First-principles data

compound  system  functional  result
aqueous [Ni(H3SiO4)2(H2O)4]  octahedral, triplet, ligand bound by 1 O and 1 OH, protonated at O ×5 and coordinated O; ligand, in any protonation state: silicate  ωB97M-V/SMD//B3LYP-D4 with no outer waters  IAO net charge q(Ni) 1.40 e; mean IAO partial charge per coordinated H3SiO4 -0.80 e; IAO group charge averaged over the water ligands 0.05 e; most positive IAO partial charge among the hydrogen atoms 0.432 e; atomic spin population of nickel 1.78
[Ni(CN)(H2O)5]+ (solvent: water)  octahedral, triplet, ligand bound by 1 C; ligand, in any protonation state: cyanide  ωB97M-V/SMD//B3LYP-D4 with no outer waters  IAO net charge q(Ni) 1.35 e; IAO-derived net charge of bound CN -0.80 e; IAO group charge averaged over the water ligands 0.09 e; most positive IAO partial charge among the hydrogen atoms 0.433 e; atomic spin population of nickel 1.76
aqueous [Ni(C3H4N2)2(H2O)4]²⁺  octahedral, triplet, ligand bound by 2 ring N, protonated at ring N ×2; ligand, in any protonation state: imidazole  ωB97M-V/SMD//B3LYP-D4 with no outer waters  IAO net charge q(Ni) 1.37 e; mean intrinsic atomic orbital charge per imidazole ligand 0.14 e; IAO group charge averaged over the water ligands 0.09 e; most positive IAO partial charge among the hydrogen atoms 0.431 e; atomic spin population of nickel 1.76
[Ni(OH)4]²⁻ anion in water  distorted tetrahedral, triplet  ωB97M-V/SMD//B3LYP-D4 with no outer waters  IAO net charge q(Ni) 1.34 e; mean IAO fragment charge per hydroxido ligand -0.84 e; most positive IAO partial charge among the hydrogen atoms 0.358 e; atomic spin population of nickel 1.76
[Ni(NH3)(OH)(H2O)4]+ (solvent: water)  octahedral, spin multiplicity 3  ωB97M-V/SMD//B3LYP-D4 with no outer waters  IAO net charge q(Ni) 1.37 e; intrinsic atomic orbital charge on the ammonia ligand 0.13 e; IAO group charge averaged over the water ligands 0.08 e; IAO fragment charge of the hydroxido ligand -0.80 e; most positive IAO partial charge among the hydrogen atoms 0.429 e; atomic spin population of nickel 1.77
[Ni(NH3)4(H2O)2]2+ cation in aqueous media  octahedral, spin multiplicity 3  ωB97M-V/SMD//B3LYP-D4 with no outer waters  IAO net charge q(Ni) 1.33 e; average ammine ligand charge (IAO) 0.13 e; IAO group charge averaged over the water ligands 0.08 e; most positive IAO partial charge among the hydrogen atoms 0.427 e; atomic spin population of nickel 1.73
[Ni(C2H4O7P2)(H2O)4]²⁻ anion in water  octahedral, triplet, ligand bound by 2 phosphoryl O, protonated at alcohol O; ligand, in any protonation state: 1-hydroxyethane-1,1-diphosphonate  ωB97M-V/SMD//B3LYP-D4 with no outer waters  IAO net charge q(Ni) 1.38 e; intrinsic atomic orbital charge on the 1-hydroxyethane-1,1-diphosphonate ligand -3.46 e; IAO group charge averaged over the water ligands 0.02 e; most positive IAO partial charge among the hydrogen atoms 0.429 e; atomic spin population of nickel 1.77
[Ni(C2H7NO)2(H2O)2]2+ cation in aqueous media  octahedral, triplet, ligand bound by 2 alcohol OH and 2 amine N, protonated at coordinated alcohol O ×2; ligand, in any protonation state: ethanolamine  ωB97M-V/SMD//B3LYP-D4 with no outer waters  IAO net charge q(Ni) 1.34 e; mean intrinsic atomic orbital charge per ethanolamine ligand 0.24 e; IAO group charge averaged over the water ligands 0.09 e; most positive IAO partial charge among the hydrogen atoms 0.433 e; atomic spin population of nickel 1.74
aqueous [Ni(C2H3O3)(H2O)4]⁺  octahedral, triplet, ligand bound by 1 alcohol OH and 1 carboxyl O, protonated at coordinated alcohol O; ligand, in any protonation state: glycolate  ωB97M-V/SMD//B3LYP-D4 with no outer waters  IAO net charge q(Ni) 1.40 e; intrinsic atomic orbital charge on the glycolate ligand -0.77 e; IAO group charge averaged over the water ligands 0.09 e; most positive IAO partial charge among the hydrogen atoms 0.435 e; atomic spin population of nickel 1.78
[Ni(C6H12NO4)(H2O)2]+ (solvent: water)  octahedral, triplet, ligand bound by 2 alcohol OH, 1 amine N and 1 carboxyl O, protonated at coordinated alcohol O ×2; ligand, in any protonation state: bicinate  ωB97M-V/SMD//B3LYP-D4 with no outer waters  IAO net charge q(Ni) 1.36 e; intrinsic atomic orbital charge on the bicinate ligand -0.54 e; IAO group charge averaged over the water ligands 0.09 e; most positive IAO partial charge among the hydrogen atoms 0.435 e; atomic spin population of nickel 1.74
[Ni(HO2)(H2O)5]+ (solvent: water)  octahedral, triplet, ligand bound by 1 O, protonated at O; ligand, in any protonation state: peroxide  ωB97M-V/SMD//B3LYP-D4 with no outer waters  IAO net charge q(Ni) 1.38 e; IAO-derived net charge of bound HO2 -0.76 e; IAO group charge averaged over the water ligands 0.08 e; most positive IAO partial charge among the hydrogen atoms 0.433 e; atomic spin population of nickel 1.76